amorphous SiO$_2$ with a surface Si-CH$_3$ density of 4.1 nm⁻², Co atom (in a molecule with no bond to the surface; bonded to 5 C and Co; one of 2 alike) of intact adsorbed dicobalt hexacarbonyl tert-butylacetylene, 0.69 nm⁻² coverage | r2SCAN on r2SCAN+rVV10 geometries (remark: one small patch, and a learned potential made the glass) | Bader charge of Co (ground state): 0.55 e | Bader charge of Co (with the core hole, counting its charge): 0.39 e | adsorbate's gain of Bader electrons with the core hole (which overstates the charge transfer): 0.04
interfacial Nb in the Mo(110)/Ta-TaN(0001) coincidence interface (Ta-terminated TaN, WC structure type), solute coverage 1 atom per 1.05 nm², 15:14 coincidence cell, 0.4° rotation, TaN strained 1.4% and -0.7% | DFT (PBEsol) (remark: not checked against measurements; an idealized interface, with no sites tried inside the TaN) | segregation energy from a substitutional site in bulk Mo (negative if bound) (most stable site): 0.04 eV
hydroxylated (-111) face of monoclinic-phase HfO$_2$ bearing 2.3 terminal and 2.3 bridging OH groups per square nanometer, surface Hf atom (bonded to 6 O, and to F of the adsorbate; 1.9 Å below the adsorbate-free surface's top heavy atom) beside intact adsorbed hexafluoroacetylacetone (enol), 0.76 nm⁻² coverage | HSE06 ΔSCF on r2SCAN+rVV10 geometries (remark: its lab check passed, but had no case like this; at best metastable, as a reacted form is lower; a bond of the surface opens; less sure for a transition metal in a compound) | core-level Hf 4f7/2 binding-energy shift (relative to the substrate's own line): 0.24 eV
wurtzite AlN with Sr on 4.17% of the cation sites and Ti on 4.17% of the cation sites, stress-free, one quasi-random Al44Sr2Ti2N48 cell | HSE06 hybrid DFT | longitudinal sound speed along c at open circuit: 10.26 km/s
germanium-doped Hf$_{0.5}$Zr$_{0.5}$O$_2$ in the polar Pca2_1 phase, Ge on 6.25% of cation sites, -1% biaxial strain relative to the polar phase's (001) plane, lowest-energy orientation for this phase, one Hf$_{15}$Zr$_{15}$Ge$_2$O$_{64}$ SQS cell | r2SCAN+rVV10 | volume per cation site: 32.97 Å³ | mean in-plane stress (positive if tensile): -4.3 GPa
the reaction Sc(acac)3* → Sc(CH3C(O)CHC(CH2)O)(acac)2* + H* on Al/Sc-terminated Al3Sc(111), acac: acetylacetonate | harmonic transition-state theory on RPBE//rev-vdW-DF2 | log10 of the backward rate constant in s⁻¹ (300 °C, per site at unit coverages): 5.0 | log10 of the reaction probability per collision from the gas (300 °C): -25.4
ZnInGaO4 (space group R3m), Pb on Ga's site | DD-RSH-CAM | distance from the Pb atom to its nearest neighbour, O (charge +1): 2.05 Å | displacement of the Pb atom from the lattice site (charge +1): 0.02 Å | distance from the Pb atom to its nearest neighbour, O (charge 0): 2.14 Å | displacement of the Pb atom from the lattice site (charge 0): 0.04 Å | distance from the Pb atom to its nearest neighbour, O (charge -1): 2.25 Å | displacement of the Pb atom from the lattice site (charge -1): 0.11 Å
the reaction Ta(CH3O)3(NH)* → Ta(CH3OH)(CH3O)2N* on N-terminated ε-TaN(10-11) | optB88-vdW//rev-vdW-DF2 (remark: the same calculation in rev-vdW-DF2 missed its lab check) | activation barrier from the adsorbed reactant: 1.28 eV
clean Mo(110), MoCl5 adsorbed on a full inhibitor layer of ethanol (bound by EtOH → C2H5O* + ½ H2; 5.9 per nm²), less one molecule per cell,, 1.54 nm² supercell | r2SCAN+rVV10 (remark: the inhibitors move aside, over an unknown barrier; the reference layer relaxed to a lower form) | shortest distance from the molecule's Cl to the surface's Mo: 2.51 Å | shortest distance from the molecule's Mo to the surface's Mo: 2.61 Å | height of the precursor's Mo above the undisturbed layer's top heavy atom: -1.9 Å | net Bader charge of the adsorbed molecule: -2.31 e
polar o-Hf$_{0.5}$Zr$_{0.5}$O$_2$ co-doped on the cation sublattice with Sc (6.25%) and W (3.12%), unstressed, one Zr$_{15}$Hf$_{14}$Sc$_2$WO$_{64}$ special quasi-random structure, single-domain, long axis labelled 1, positive 3 along the polarization relative to the fluorite parent phase | r2SCAN+rVV10 (remark: not checked against measurements) | elastic constant C44: 91 GPa | elastic constant C55: 90 GPa | elastic constant C66: 129 GPa
uncovered (111) face of CoSi$_2$ with a terminal silicon–cobalt–silicon trilayer, Cl atom (bonded to Zr; one of 2 alike) of intact adsorbed ZrCl4, 0.91 nm⁻² coverage | r2SCAN on r2SCAN+rVV10 geometries (remark: at best metastable, as a reacted form is lower) | Bader charge of Cl (ground state): -0.61 e | Bader charge of Cl (with the core hole, counting its charge): 0.03 e | adsorbate's gain of Bader electrons with the core hole (which overstates the charge transfer): 0.60 | range of the initial-state Cl 2p3/2 shifts over the like atoms (highest less lowest): 0.35 eV
bare α-Al$_2$O$_3$ surface with (0001) orientation, reaction HfCl3* → HfCl2* + Cl* (further dissociation; following HfCl4 → HfCl3* + Cl*; the grafted Hf is bonded to three O of the surface), 1.37 nm² surface cell | transition-state theory on r2SCAN+rVV10 (remark: not checked against measurements; a lower path may exist) | log10 of the rate constant of crossing the barrier in s⁻¹ (from the start of the path, 100 °C): -21.3 | log10 of the rate constant of crossing the barrier in s⁻¹ (from the start of the path, 200 °C): -14.1 | log10 of the rate constant of crossing the barrier in s⁻¹ (from the start of the path, 300 °C): -9.4 | log10 of the rate constant of crossing the barrier in s⁻¹ (from the start of the path, 400 °C): -6.1
bare W(110), bis(cyclopentadienyl)dihydridomolybdenum adsorbed on a full inhibitor layer of aniline (bound by aniline → C6H6N* + ½ H2; 2.0 per nm²), less one molecule per cell,, 1.48 nm² cell, gas at 10 Pa | transition-state theory on rev-vdW-DF2//r2SCAN+rVV10 (remark: not checked against measurements; with estimated vibrations) | log10 of the equilibrium fractional coverage by the intact molecule, ignoring reactions (250 °C): 0.0
H-capped silicon (100)-(2×1) surface, one H on each atom of the dimers, reaction Si-H* + hexyne → Si-(hexyne·H)* (hexyne = 3-hexyne), lateral cell area 1.18 nm², under 10 Pa of gas | transition-state theory on HSE06-D3(BJ)//r2SCAN+rVV10 (remark: r2SCAN+rVV10 missed its lab check on sticking probabilities; a higher saddle may lie on the way; an unconfirmed saddle) | log10 of the net rate per site in s⁻¹, ignoring competing reactions (150 °C): -10.9 | log10 of the net rate per site in s⁻¹, ignoring competing reactions (250 °C): -8.9 | log10 of the net rate per site in s⁻¹, ignoring competing reactions (350 °C): -7.6 | log10 of the net rate per site in s⁻¹, ignoring competing reactions (450 °C): -6.7
rutile TiO2 with 1 Zr for Ti in 8 formula units, (101) film clamped to the lattice of RuO2, space group P1, the ideal rutile cell's axes, single domain at 0 K and fixed strain | DFT-LDA (remark: the same calculation in r2SCAN+rVV10 missed its lab check; functionals disagree on whether it's polar; for one orientation of the dopants; the cell is polar, so this may be a frozen ferroelectric's response; r2SCAN+rVV10 missed a lab check of how strain shifts anatase's soft mode; undoped rutile TiO2 comes out much too soft) | polarization induced by 1 MV/cm (normal to the film, in the softer sense): 22.86 μC/cm² | energy density stored at 1 MV/cm (normal to the film, in the softer sense): 7.17 J/cm³
a free-standing (101) film of 8 cation layers cut from polar orthorhombic (Pca21) ZrO2, polar axis c, with 2 × (O replaced by 2 F) on each face per 37 Å² cell | r2SCAN+rVV10 (remark: not checked against measurements; includes the effect of the field from its faces' net charge; it may have no barrier to the lower form; only metastable) | excess stress per face along the cell's 5.06 Å edge (positive if tensile): -1.49 N/m | excess stress per face perpendicular to the cell's 5.06 Å edge (positive if tensile): -0.66 N/m | magnitude of the shear excess stress per face along the cell's 5.06 Å edge: 0.06 N/m
Ru(0001) with adsorbed ZrCl$_4$ and no other surface species or termination layer, intact molecule, surface coverage 0.99 nm^-2 | vdW-DF2 (remark: the same calculation in r2SCAN+rVV10 missed its lab check) | adsorption energy (negative if bound): -1.50 eV
isolated neutral Te–Hf atom pair, lowest-energy state found, separate α and β spatial orbitals | scalar-relativistic r2SCAN (remark: spin-contaminated, so the true ground state's may differ) | net number of unpaired spins (0.4 Å apart): 0.00 | net number of unpaired spins (0.5 Å apart): 0.00 | net number of unpaired spins (1.4 Å apart): 2 | net number of unpaired spins (1.5 Å apart): 2 | net number of unpaired spins (1.8 Å apart): 0.00 | net number of unpaired spins (2 Å apart): 0.00
regular Ga-O bond near the a-HfO$_2$/a-InGa$_3$Zn$_2$O$_8$ interface, 2.2 Å into the amorphous InGa3Zn2O8 from interface 1, total charge 0, reaction: Ga-O + NH3 → Ga-NH2 + H-O | HSE06 hybrid DFT (remark: one path at one site in one model; an end point may not be fully relaxed; the end is hardly a minimum; the products have a lower arrangement; not checked against measurements) | reaction energy (final less initial state): 1.09 eV
SiH4 adsorbed on Si-terminated TiSi(210) (axes b < c < a) | optB88-vdW//rev-vdW-DF2 (remark: the same calculation in rev-vdW-DF2 missed its lab check on binding energies) | harmonic free energy of adsorption at 10 Pa (200 °C): 0.15 eV | harmonic free energy of adsorption at 10 Pa (300 °C): 0.39 eV | harmonic free energy of adsorption at 10 Pa (400 °C): 0.63 eV
Si0.5Ge0.5(100)-(2×1), with one H on each dimer atom, reaction Si-H* + SiMe3(NMe2) → Si-SiMe3* + HNMe2 (SiMe3(NMe2) = (dimethylamino)trimethylsilane), 1.22 nm² cell | rev-vdW-DF2//r2SCAN+rVV10 (remark: not checked against measurements; one random arrangement of the alloy) | reaction energy (from the separated reactants to the adsorbed products): -0.24 eV | reaction energy (from the separated reactants to the separated products): 0.04 eV | desorption energy of the gaseous product: 0.29 eV
surface reaction SiH$_3$* → SiH$_2$* + H* on the Si-terminated IrSi(011) surface (axes b < a < c) | r2SCAN+rVV10//rev-vdW-DF2 (remark: not checked against measurements) | reaction energy (each species adsorbed separately): -0.39 eV
w-AlN, interstitial carbon atom, charge +2, atom: Al with 4 N at 1.87 to 2.18 Å, 1 C at 1.92 Å and 3 Al at 2.63 to 2.64 Å, 1.9 Å from the defect | PBEsol ΔSCF on r2SCAN geometries (remark: such values missed their lab check, which had only other elements) | core-level Al 2p binding-energy shift (relative to the perfect crystal): 1.01 eV
Si-doped rocksalt Al$_{0.67}$Sc$_{0.33}$N with Si on 6.25% of cation sites and charge-compensating cation vacancies on 2.08%, fully relaxed, single Al$_{28}$Sc$_{16}$Si$_3$N$_{48}$ SQS | DFT-LDA (remark: the same calculation in r2SCAN+rVV10 missed its lab check) | energy relative to the wurtzite phase: 28.8 meV per formula unit